## Ba2Fe2Rh2As3P [C2]
PBEsol results
formation enthalpy: -0.79 eV/atom